Simulation summary

Q: What does r2SCAN meta-GGA give for N on O's site next to Ti on Zr's site in monoclinic ZrO2 (P21/c) (in its lowest form at each charge) (remark: not checked against measurements)?
A: The relaxation volume (charge +2, Fermi level at the valence band top) is -2.9 Å³ and the relaxation volume (charge +2, Fermi level at the conduction band bottom) is -2.6 Å³.

Task: estimate the r²SCAN on r²SCAN+rVV10 geometries result for a C atom (bonded to 2 H and C, and to Ge of the surface; one of 2 alike) of intact adsorbed C2H4 on bare Ge(100), with buckled dimers (p(2×2)) (coverage 0.78 per nm²).
Answer: Bader charge of C (ground state) -0.32 e, Bader charge of C (with the core hole, counting its charge) -1.19 e, adsorbate's gain of Bader electrons with the core hole (which overstates the charge transfer) 0.60 and range of the initial-state C 1s shifts over the like atoms (highest less lowest) 0.09 eV

Task: estimate the DFT (PBEsol) result for Y,H-codoped polar orthorhombic Hf<sub>0.5</sub>Zr<sub>0.5</sub>O<sub>2</sub> (Pca2₁) with Y on 6.25% of cation sites and H on 3.12% of anion sites (cell and ions relaxed to zero stress, single Hf<sub>15</sub>Zr<sub>15</sub>Y<sub>2</sub>O<sub>62</sub>H<sub>2</sub> SQS cell, single-domain state, 1 along the long axis, 3 along P measured from the fluorite phase) (remark: not checked against measurements).
Answer: piezoelectric constant d33 -2.3 pm/V, piezoelectric constant d31 -1.9 pm/V, piezoelectric constant d32 -2.5 pm/V, piezoelectric constant d15 -2.3 pm/V, piezoelectric constant d24 8.2 pm/V and piezoelectric constant d33,f of a clamped film (along c) -3.74 pm/V

Task: estimate the r²SCAN ΔSCF on r²SCAN+rVV10 geometries result for a C atom (bonded to H and 2 C, and to Cu of the surface) of intact adsorbed acetylacetone (enol) on bare Cu(100) (coverage 0.99 per nm²) (remark: not checked against measurements).
Answer: core-level C 1s binding-energy shift (relative to C bonded to H and 2 C in gaseous Hacac, after adding the adsorbate-free surface's work function) -1.42 eV, initial-state part of the C 1s shift (relative to C bonded to H and 2 C in gaseous Hacac, after adding the adsorbate-free surface's work function) 1.51 eV and final-state (screening) part of the C 1s shift (relative to C bonded to H and 2 C in gaseous Hacac, after adding the adsorbate-free surface's work function) -2.93 eV

Task: estimate the DFT (PBEsol) result for Ca and Zr co-doped wurtzite AlN (16.7% and 16.7% of cation sites, respectively) ((0001) film with ε<sub>xx</sub> = ε<sub>yy</sub> = -2% in the film plane, one Al<sub>32</sub>Ca<sub>8</sub>Zr<sub>8</sub>N<sub>48</sub> SQS supercell, all dipoles reversed together via the layered hexagonal structure) (remark: not checked against measurements).
Answer: switching barrier 383.9 meV per formula unit, energy of the reversed state relative to the start, with the dopants left in place -14.5 meV per formula unit and spontaneous polarization (half the charge switched along c) 121.9 μC/cm²

Task: estimate the PBE0-D3(BJ) on r²SCAN+rVV10 geometries result for the reaction W-O + HBr → W-Br + H-O of one molecule with one W-O bond in amorphous WO3 (at one 1.91 Å bond picked as typical, with the attacked W bonded to 5 O, and the leaving O to 2 W at an angle of 108° to the bond) (remark: a learned potential made the glass; its cells are open ones, with large voids; the attacked bond doesn't fully break).
Answer: calculated gap of the cell at Γ (at the transition state) 3.69 eV and calculated gap of the cell at Γ (in the product) 3.21 eV

Task: estimate the r²SCAN+rVV10 result for Mn on Mg's site in Mg3CdTe4 (P-43m) (an ordered alloy).
Answer: Bader charge of the Mn atom (defect charge +1) 0.99 e and Bader charge of the Mn atom (defect charge 0) 1.00 e

Task: estimate the HSE06 on r²SCAN geometries result for an O atom (bonded to 3 In; 3.71 Å from the defect) at an O vacancy holding one H (charge -1; as H on metal; the missing O was bonded to 1 In, 1 Ga and 2 Zn; nearest metals Ga at 1.8 Å, Zn at 1.8 Å, In at 2.4 Å, Zn at 2.4 Å and Ga at 2.6 Å) in amorphous oxide with a metal composition of In:Ga:Zn = 3:2:1 (remark: such values missed their lab check; a learned potential made the glass; it may ionize in a larger cell; metals trap two of the electrons, and in HSE06 such forms are almost never as stable as charge +1).
Answer: quadrupole coupling C_Q of ¹⁷O 5.63 MHz

Q: What does DD-PBE0 on HSE06 geometries give for Pb on Zn's site in wurtzite ZnO (P63mc) (charge +1, spin 1/2, about C3v symmetry, nucleus: Zn with 4 O at 1.95 to 2.01 Å, 3.31 Å from the atom with the most spin, mean of 3 alike) (remark: the isotropic part lacks core polarization)?
A: The isotropic ⁶⁷Zn hyperfine coupling a is -2.62 MHz and the axial ⁶⁷Zn hyperfine coupling b (A∥ = a + 2b) is 0.33 MHz.

Task: estimate the binary-encounter-Bethe (BEB) theory on G0W0 levels//ωB97X-D3(BJ) result for gaseous MgI(OH) (name: hydroxoiodomagnesium) (remark: not checked against measurements).
Answer: total electron-impact ionization cross section at 10 eV 0.0352 Å², total electron-impact ionization cross section at 12 eV 1.12 Å², total electron-impact ionization cross section at 15 eV 3.15 Å², total electron-impact ionization cross section at 20 eV 5.70 Å², total electron-impact ionization cross section at 30 eV 8.62 Å² and total electron-impact ionization cross section at 50 eV 10.3 Å²

Q: What does transition-state theory on PBEsol with r²SCAN+rVV10's prefactor give for the Rh adatom on single-layer 1T-SnS<sub>2</sub> (remark: the same calculation in r2SCAN+rVV10 missed its lab check on barriers)?
A: The rate per path of hopping in the easiest direction (25 °C) is 1e-15 s⁻¹, the rate per path of hopping in the easiest direction (100 °C) is 4.1e-10 s⁻¹, the rate per path of hopping in the easiest direction (250 °C) is 0.0010 s⁻¹ and the rate per path of hopping in the easiest direction (400 °C) is 3.5 s⁻¹.

Task: estimate the harmonic transition-state theory on RPBE//rev-vdW-DF2 result for the reaction CH2CH2CO* → CHCH2CO* + H* on Ir(100).
Answer: log10 of the forward rate constant in s⁻¹ (200 °C) 11.3, log10 of the forward rate constant in s⁻¹ (300 °C) 11.7, log10 of the forward rate constant in s⁻¹ (400 °C) 12.1 and log10 of the backward rate constant in s⁻¹ (300 °C, per site at unit coverages) 7.8

Task: estimate the TASK on r²SCAN geometries result for Mg-doped GaP (F-43m, 6.25% of Ga sites substituted, 1.5×10²¹ cm⁻³) (without spin-orbit coupling, periodic arrangement of neutral dopant atoms, undoped bulk r2SCAN cell dimensions) (remark: the same calculation in HSE06 missed its lab check).
Answer: optical effective mass (undoped host with as many holes in rigid bands) 0.461 m_e and unscreened plasma energy (undoped host with as many holes in rigid bands) 2.15 eV

Q: What does optB88-vdW//rev-vdW-DF2 give for adsorbed Ni(CH<sub>2</sub>CHCH<sub>2</sub>) on the Si-terminated (111) surface of NiSi<sub>2</sub> at a preadsorbed Si coverage of 7.8 atoms nm⁻² (simulation cell of 1.15 nm² in the surface plane) (remark: the same calculation in rev-vdW-DF2 missed its lab check on clean surfaces; the surface itself rearranges)?
A: The formation energy (against Ni(s), CH4(g) and H2(g)) is 1.88 eV and the change in adsorption energy from the clean surface (positive if weaker) is 0.22 eV.

Task: estimate the PBEsol on r²SCAN+rVV10 geometries result for a free-standing (10-10) film of 4 cation layers cut from hexagonal (P-3m1) La2O3 (indexed on a 3.9 × 3.9 × 6.1 Å cell, 2×1 cell, with 2 H2O taken up on each face per 48 Å² cell) (remark: not checked against measurements; sensitive to the arrangement of H).
Answer: magnitude of the difference between its faces' vacuum levels 0.24 eV

Task: estimate the rev-vdW-DF2 result for the surface dissociation step CH<sub>3</sub>F* + * → CH<sub>3</sub>* + F* on Co/Si-terminated CoSi<sub>2</sub>(110) (remark: this method missed its lab check).
Answer: activation barrier from the adsorbed reactant 0.85 eV and energy of the transition state relative to the gas-phase reactant 0.58 eV